Simulation summary

At the rev-vdW-DF2 level, subsurface H interstitial in Cu(111) (8 H adatoms per cell (15.8 nm⁻²), the most weakly bound one moved to its preferred site between 2.15 and 4.3 Å deep while the rest remain adsorbed) (remark: this method missed its lab check on pure metals) shows a ΔE relative to on-surface H of 0.39 eV.